Calculated properties

formula & symmetry & case & theory & remark & result \\
\hline
CoSi2 & Fm-3m & interstitial Nb next to a vacancy of Co, in a hole beside the vacant site & PBEsol & not checked against measurements & formation energy relative to that of off-center Nb on Co's site -0.35 eV; ΔEf relative to the most stable Nb site (Co-rich limit set by E_f = 0 for a native defect) 1.41 eV; ΔEf relative to the most stable Nb site (Si-rich limit set by E_f = 0 for a native defect) 0.55 eV; E_f − E_f,min for Nb sites at mid-range chemical potentials 0.98 eV \\
Re ad-cluster of 6 atoms on Ir(111) & - & minimum-energy configuration found, non-reacted with the surface & RPBE & the same calculation in r2SCAN+rVV10 missed its lab check & energy released per atom when isolated adatoms aggregate into the cluster (positive if exothermic) 0.95 eV; reaction energy for cluster(N) → cluster(N−1) + isolated adatom, all adsorbed 1.38 eV; formation energy per atom with respect to bulk metal 1.21 eV; E_bind per atom, free-atom reference (positive = stable) 5.84 eV; energy cost of dividing into two surface-bound clusters with 4 and 2 atoms 2.16 eV; energy cost of dividing into two surface-bound clusters with 3 and 3 atoms 1.70 eV \\
wurtzite GaN & No. 186 & Mn_{Ga}-As_{N}, charge 0, spin 2, about C3v symmetry, nucleus: Mn with 3 N at 1.99 to 2.00 Å and 1 As at 2.31 Å, part of the defect and with the most spin & PBEsol on HSE06 geometries & - & integrated spin magnetization in the atom's Voronoi volume 3.576 electrons \\
diamond-cubic Ge & No. 227 & N_{Ge}-C_{Ge}, total magnetic moment 0 μB for q = -1 and 1 μB for q = -2, metastable configuration at q = -1 & DD-r2SCAN & it has rearranged away from the named sites; one charge is never the lowest (negative U); depends on the cell's size & (-1/-2) thermodynamic transition level above the valence band edge 0.35 eV; (-1/-2) thermodynamic transition level below the conduction band edge 0.35 eV \\
V_O near the a-Al2O3/1L-WSe2 interface & - & 1.7 Å into the amorphous Al2O3 from interface 1, total charge +2, reaction: H in the O vacancy + H on a nearby anion → the vacancy + H2 & r2SCAN+rVV10 + harmonic transition-state theory & one path at one site in one model; may include a change elsewhere in the stack; a higher saddle may be missing; an end point may not be fully relaxed; more than one step, with one saddle converged; only H's modes are counted, with one too many at the saddle; no tunnelling; not checked against measurements & kinetic isotope effect on the reverse rate constant, kH/kD, at 125 °C 0.8; kinetic isotope effect on the reverse rate constant, kH/kD, at 400 °C 0.9 \\
Ag on Pd's site in free-standing monolayer PdS2 (pentagonal) & - & - & r2SCAN+rVV10 & - & favoured charge state q for EF in the middle of the gap 0.00 e \\
adsorbate-free Si0.5Ge0.5(001)-(2×1) with its in-plane lattice constrained to that of Si (−2.0%) & - & reaction BH3(g) → BH2* + H* (dissociative adsorption; BH2 goes to the Ge atom and H to the Si atom) at the two atoms of one dimer (bare Si and bare Ge), cell cross-section 2.36 nm² parallel to the surface & RPBE//r2SCAN+rVV10 & r2SCAN+rVV10 missed its lab check on barriers; one random arrangement of the alloy; other bonds change too & backward reaction barrier 0.18 eV \\
2H-WS2 & No. 194 & H_{i}-Cl_{S}, 2H polytype, at the measured lattice, charge 0, Cs symmetry, local vibrational mode: the 5th highest of 6, mostly of atoms other than the defect's H, in a phonon gap & r2SCAN & - & kinetic energy fraction of the mode localized on a Cl neighbor at 1.85 Å from the defect H 0.81 \\